Calculated properties

* SnSiO4 [Cmmm], -4.5% biaxial strain in the (100) plane, other dimensions held: DFT-PBEsol mean distance to the nearest neighbour 1.795 Å, shortest distance from O to its first shell of neighbours 1.739 Å, longest distance from O to its first shell of neighbours 2.195 Å